Computed values

At the ωB97X-D3(BJ) level, gaseous acnac⁺ (singlet, rearranged, cation of: the neutral radical of the 4-methylamino-3-penten-2-onato ligand) shows a Hirshfeld charge on the N atom of 0.07 e and a Hirshfeld charge on the O atom of 0.02 e. According to ωB97X-D3(BJ), gaseous NCl (name: nitrogen monochloride) has a Hirshfeld charge on the N atom of -0.10 e, a Hirshfeld charge on the Cl atom of 0.10 e, a Hirshfeld spin population on the N atom of 1.56 and a Hirshfeld spin population on the Cl atom of 0.44. At the ωB97X-D3(BJ) level, gaseous FNO (name: nitrosyl fluoride) shows a Hirshfeld charge on the N atom of 0.17 e, a Hirshfeld charge on the O atom of 0.00 e and a Hirshfeld charge on the F atom of -0.17 e. At the ωB97X-D3(BJ) level, gaseous NO (name: nitric oxide) shows a Hirshfeld charge on the N atom of 0.02 e, a Hirshfeld charge on the O atom of -0.02 e, a Hirshfeld spin population on the N atom of 0.65 and a Hirshfeld spin population on the O atom of 0.35. At the ωB97X-D3(BJ) level, gaseous NC4H8⁺ (singlet, rearranged, cation of: the neutral radical of the pyrrolidino ligand) shows a Hirshfeld charge on the N atom of 0.01 e. According to ωB97X-D3(BJ), gaseous NCl2Br⁺ (doublet, cation of: bromodichloroamine) has a Hirshfeld charge on the N atom of 0.03 e, a Hirshfeld charge on each Cl atom of 0.30 e, a Hirshfeld charge on the Br atom of 0.37 e, a Hirshfeld spin population on the N atom of 0.49, a Hirshfeld spin population on each Cl atom of 0.17 and a Hirshfeld spin population on the Br atom of 0.16. At the ωB97X-D3(BJ) level, gaseous NBr2⁺ (singlet, cation of: nitrogen dibromide) shows a Hirshfeld charge on the N atom of 0.03 e and a Hirshfeld charge on each Br atom of 0.49 e. According to ωB97X-D3(BJ), gaseous NClBr (name: bromochloronitrogen) has a Hirshfeld charge on the N atom of -0.11 e, a Hirshfeld charge on the Cl atom of 0.05 e, a Hirshfeld charge on the Br atom of 0.06 e, a Hirshfeld spin population on the N atom of 0.70, a Hirshfeld spin population on the Cl atom of 0.17 and a Hirshfeld spin population on the Br atom of 0.13. According to ωB97X-D3(BJ), gaseous F3NO (name: trifluoramine oxide) has a Hirshfeld charge on the N atom of 0.31 e, a Hirshfeld charge on the O atom of -0.14 e and a Hirshfeld charge on each F atom of -0.06 e. At the ωB97X-D3(BJ) level, gaseous NHCl⁺ (triplet, cation of: chlorohydridonitrogen) (remark: a ground state's spin is unsure) shows a Hirshfeld charge on the N atom of 0.14 e, a Hirshfeld charge on the H atom of 0.28 e, a Hirshfeld charge on the Cl atom of 0.58 e, a Hirshfeld spin population on the N atom of 1.21, a Hirshfeld spin population on the H atom of 0.08 and a Hirshfeld spin population on the Cl atom of 0.71. According to ωB97X-D3(BJ), gaseous NsBu2⁺ (singlet, rearranged, cation of: di-sec-butylaminyl radical) has a Hirshfeld charge on the N atom of -0.02 e. According to ωB97X-D3(BJ), gaseous NFCl⁺ (singlet, cation of: chlorofluoronitrogen) has a Hirshfeld charge on the N atom of 0.27 e, a Hirshfeld charge on the F atom of 0.19 e and a Hirshfeld charge on the Cl atom of 0.54 e. At the ωB97X-D3(BJ) level, gaseous NH2F⁻ (doublet, in loosely held pieces, anion of: fluoroamine) shows a Hirshfeld charge on the N atom of -0.38 e, a least positive Hirshfeld charge on one H atom of 0.04 e, a most positive Hirshfeld charge on one H atom of 0.06 e, a Hirshfeld charge on the F atom of -0.72 e, a Hirshfeld spin population on the N atom of 0.91 and a lowest Hirshfeld spin population on one H atom of 0.04. According to ωB97X-D3(BJ), gaseous NEtMe⁺ (singlet, rearranged, cation of: ethylmethylaminyl radical) has a Hirshfeld charge on the N atom of -0.01 e.